First-principles data

Formula	Space group	Theory	Result
Ca₆Ag₅Sn	Immm	r2SCAN	Bader partial charge averaged over Ca sites 1.34 e; Bader partial charge averaged over Ag sites -1.26 e; Bader partial charge averaged over Sn sites -1.75 e
K₂LiBe₂F₇	P4̄2₁m	r2SCAN	Bader partial charge averaged over K sites 0.90 e; Bader partial charge averaged over Li sites 0.92 e; Bader partial charge averaged over Be sites 1.78 e; Bader partial charge averaged over F sites -0.90 e
InCr₃Se₃	P6₃/m	r2SCAN	Bader partial charge averaged over In sites 0.66 e; Bader partial charge averaged over Cr sites 0.82 e; Bader partial charge averaged over Se sites -1.04 e
K₂SrCl₄	Pbam	r2SCAN+rVV10	Bader partial charge averaged over K sites 0.86 e; Bader partial charge averaged over Sr sites 1.62 e; Bader partial charge averaged over Cl sites -0.84 e
La₂Pd₆AsP	Pmmn	r2SCAN	Bader partial charge averaged over La sites 1.68 e; Bader partial charge averaged over Pd sites -0.45 e; Bader partial charge averaged over As sites -0.38 e; Bader partial charge averaged over P sites -0.25 e
Eu₂BiFeO₇	Imma	r2SCAN+U	Bader partial charge averaged over Eu sites 2.06 e; Bader partial charge averaged over Bi sites 2.60 e; Bader partial charge averaged over Fe sites 1.97 e; Bader partial charge averaged over O sites -1.24 e
La₃RhSn	Amm2	r2SCAN	Bader partial charge averaged over La sites 1.18 e; Bader partial charge averaged over Rh sites -1.62 e; Bader partial charge averaged over Sn sites -1.91 e
BiHfSe	P3m1	r2SCAN+rVV10	Bader partial charge averaged over Bi sites -0.54 e; Bader partial charge averaged over Hf sites 1.62 e; Bader partial charge averaged over Se sites -1.08 e
Cs₂NaScP₂	Ibam	r2SCAN+rVV10	Bader partial charge averaged over Cs sites 0.69 e; Bader partial charge averaged over Na sites 0.80 e; Bader partial charge averaged over Sc sites 1.66 e; Bader partial charge averaged over P sites -1.92 e
K₃Ag₂PdF₉	P3̄m1	r2SCAN	Bader partial charge averaged over K sites 0.91 e; Bader partial charge averaged over Ag sites 1.02 e; Bader partial charge averaged over Pd sites 1.58 e; Bader partial charge averaged over F sites -0.71 e
Sr2ZrTaO6	C2/m	r2SCAN	Bader partial charge averaged over Sr sites 1.62 e; Bader partial charge averaged over Zr sites 2.47 e; Bader partial charge averaged over Ta sites 2.76 e; Bader partial charge averaged over O sites -1.41 e
SrCa₂Ag₂Al₇	R3̄m	r2SCAN	Bader partial charge averaged over Sr sites 1.34 e; Bader partial charge averaged over Ca sites 1.28 e; Bader partial charge averaged over Ag sites -1.28 e; Bader partial charge averaged over Al sites -0.19 e
hexagonal niobium disilicide	-	r2SCAN	Bader partial charge averaged over Nb sites 0.90 e; Bader partial charge averaged over Si sites -0.45 e
HgPtO₂	R3̄m	r2SCAN	Bader partial charge averaged over Hg sites 0.15 e; Bader partial charge averaged over Pt sites 1.52 e; Bader partial charge averaged over O sites -0.83 e
Sc₃Zn₂Al	P4/mmm	r2SCAN	Bader partial charge averaged over Sc sites 1.39 e; Bader partial charge averaged over Zn sites -1.41 e; Bader partial charge averaged over Al sites -1.36 e
Sr₂MgPt₄Sb₃	P4̄m2	r2SCAN	Bader partial charge averaged over Sr sites 1.44 e; Bader partial charge averaged over Mg sites 1.55 e; Bader partial charge averaged over Pt sites -1.29 e; Bader partial charge averaged over Sb sites 0.25 e